Calculated properties

With r2SCAN+rVV10, we obtain for SrTa<sub>2</sub>O<sub>6</sub>(001) covered by Cu(110) (remark: this method failed a lab check: work of separation) a work of separation of 1.12 J/m².